First-principles data

r2SCAN+rVV10 gives the reaction SiCl2(g) + H* → SiHCl2* (insertion in a surface bond) at a surface Si atom on H-terminated Si(001)-(2×1) under +1.5% in-plane strain (surface cell area 2.44 nm²) a d_Si-Si (new bond, final state) of 2.35 Å and a d(Si-H) of the new bond, product of 1.48 Å.